First-principles data

At the r2SCAN+D4 level, C18H14N2S4 (P21/c) (+0.5% equibiaxial strain in (100)) (remark: doubtful) shows a hole effective mass (harmonic mean over directions) of 5.037 m₀.